First-principles data

According to LAK on r2SCAN geometries, an O vacancy (charge +1; the missing O was bonded to 1 In, 1 Ga and 2 Zn; nearest metals Zn at 1.7 Å, Zn at 2.0 Å, In at 2.3 Å, Ga at 2.9 Å and Ga at 3.7 Å) in amorphous In-Ga-Zn oxide (In:Ga:Zn = 1:1:2) (remark: not checked against measurements; a learned potential made the glass; this form is never the stable one in HSE06) has a root-mean-square width of the entire electron spin resonance spectrum arising from indium, gallium and hydrogen hyperfine interactions of 10.5 mT, a square root of the second central moment of the full EPR spectrum due to In, Ga and H hyperfine interactions without the nucleus contributing most of 8.4 mT and a spin delocalization (participation ratio, fraction of the ~160-atom cell) of 0.057. According to HSE06 on r2SCAN geometries, an O vacancy (charge +1; the missing O was bonded to 4 Zn; nearest metals Zn at 1.8 Å, Zn at 2.4 Å, Zn at 2.5 Å, Zn at 2.5 Å and Ga at 3.2 Å) in amorphous Ga-Zn mixed oxide with a molar Ga-to-Zn ratio of 1:2 (remark: not checked against measurements; a learned potential made the glass; this form is never the stable one in HSE06) has a root-mean-square width of the entire electron spin resonance spectrum arising from indium, gallium and hydrogen hyperfine interactions of 2.1 mT, a square root of the second central moment of the full EPR spectrum due to In, Ga and H hyperfine interactions without the nucleus contributing most of 1.7 mT and a spin delocalization (participation ratio, fraction of the ~160-atom cell) of 0.043. According to DFT-r2SCAN, an O vacancy holding one H (charge 0; as H on metal; the missing O was bonded to 3 In and 1 Zn; nearest metals Zn at 1.6 Å, In at 2.1 Å, In at 2.2 Å, In at 3.6 Å and In at 3.6 Å) in a-In–Ga–Zn–O with cation ratio In:Ga:Zn = 4:1:1 (remark: not checked against measurements; a learned potential made the glass; this form is never the stable one in HSE06) has a root-mean-square width of the entire electron spin resonance spectrum arising from indium, gallium and hydrogen hyperfine interactions of 473.9 mT, a square root of the second central moment of the full EPR spectrum due to In, Ga and H hyperfine interactions without the nucleus contributing most of 50.3 mT and a spin delocalization (participation ratio, fraction of the ~170-atom cell) of 0.040. At the LAK on r2SCAN geometries level, an O vacancy (charge +1; the missing O was bonded to 1 In, 1 Ga and 1 Zn; nearest metals Ga at 1.9 Å, Zn at 2.5 Å, In at 2.6 Å, In at 3.1 Å and Ga at 3.4 Å) in a-In–Ga–Zn–O with cation ratio In:Ga:Zn = 3:2:1 (remark: not checked against measurements; a learned potential made the glass; it may ionize in a larger cell; this form is never the stable one in HSE06) shows a root-mean-square width of the entire electron spin resonance spectrum arising from indium, gallium and hydrogen hyperfine interactions of 108.1 mT, a square root of the second central moment of the full EPR spectrum due to In, Ga and H hyperfine interactions without the nucleus contributing most of 21.8 mT and a spin delocalization (participation ratio, fraction of the ~170-atom cell) of 0.031. According to LAK on r2SCAN geometries, interstitial H (charge 0; as H on metal; nearest metals Ga at 1.8 Å, Ga at 2.3 Å, Ga at 2.7 Å, Ga at 3.0 Å and Ga at 3.0 Å) in Ga2O3 in the amorphous state (remark: not checked against measurements; a learned potential made the glass; this form is never the stable one in HSE06) has a root-mean-square width of the entire electron spin resonance spectrum arising from indium, gallium and hydrogen hyperfine interactions of 17.1 mT, a square root of the second central moment of the full EPR spectrum due to In, Ga and H hyperfine interactions without the nucleus contributing most of 5.5 mT and a spin delocalization (participation ratio, fraction of the ~180-atom cell) of 0.017. At the DFT-r2SCAN level, an O vacancy (charge +1; the missing O was bonded to 2 In, 1 Ga and 1 Zn; nearest metals Ga at 1.9 Å, Zn at 2.4 Å, In at 2.7 Å, In at 2.8 Å and Zn at 3.4 Å) in amorphous InGaZnO4 of low density (4.75 g/cm³) (remark: not checked against measurements; a learned potential made the glass; this form is never the stable one in HSE06) shows a root-mean-square width of the entire electron spin resonance spectrum arising from indium, gallium and hydrogen hyperfine interactions of 279.1 mT, a square root of the second central moment of the full EPR spectrum due to In, Ga and H hyperfine interactions without the nucleus contributing most of 8.7 mT and a spin delocalization (participation ratio, fraction of the ~170-atom cell) of 0.043. According to HSE06 on r2SCAN geometries, an O vacancy holding two H (charge +1; as two H on metals; the missing O was bonded to 2 Ga and 1 Zn; nearest metals Zn at 1.8 Å, Ga at 1.9 Å, Ga at 2.2 Å, Ga at 3.0 Å and Ga at 3.3 Å) in amorphous Ga-Zn mixed oxide with a molar Ga-to-Zn ratio of 2:1 (remark: not checked against measurements; a learned potential made the glass; the structure isn't a minimum in HSE06; this form is never the stable one in HSE06) has a root-mean-square width of the entire electron spin resonance spectrum arising from indium, gallium and hydrogen hyperfine interactions of 16.3 mT, a square root of the second central moment of the full EPR spectrum due to In, Ga and H hyperfine interactions without the nucleus contributing most of 9.4 mT and a spin delocalization (participation ratio, fraction of the ~170-atom cell) of 0.042. According to DFT-r2SCAN, an O vacancy holding one H (charge 0; as H on metal; the missing O was bonded to 1 In, 1 Ga and 1 Zn; nearest metals Ga at 1.8 Å, In at 2.1 Å, Zn at 2.5 Å, Ga at 2.9 Å and Zn at 3.1 Å) in amorphous In-Ga-Zn oxide (In:Ga:Zn = 1:2:1) (remark: not checked against measurements; a learned potential made the glass; it may ionize in a larger cell; this form is never the stable one in HSE06) has a root-mean-square width of the entire electron spin resonance spectrum arising from indium, gallium and hydrogen hyperfine interactions of 224.4 mT, a square root of the second central moment of the full EPR spectrum due to In, Ga and H hyperfine interactions without the nucleus contributing most of 55.4 mT and a spin delocalization (participation ratio, fraction of the ~170-atom cell) of 0.059.